First-principles data

With r²SCAN, we obtain for the recoil ejection of SiH3 from the surface of Si(111), with one H on each top Si atom, then modified (added H: 6.9 per nm²) (kick along the outward normal to the group SiH3 as a whole, which has 1 Si-Si bond to the surface and whose Si lies 0.68 Å below the highest atom, 1.15 nm² cell at 0 K) (remark: Bader's method divides the host's own bonds unreliably) a net atomic charge from Bader analysis of the Si atom about to be kicked of 1.91 e and a mean Bader charge on the bonded Si neighbors before the kick of -0.01 e.